Calculated properties

| Crystal | Case | Method | Remark | ΔE_ads before reaction (negative if bound) [eV] | Reaction energy with both reactants and products at infinite separation [eV] |
|---|---|---|---|---|---|
| α-Al2O3(0001), hydroxylated, 15.3 bridging OH groups/nm² | reaction OH* + MeSO3H → O3SMe* + H2O (surface group's replacement), surface supercell of 1.37 nm² | rev-vdW-DF2//r²SCAN+rVV10 | not checked against measurements | -0.92 | -0.62 |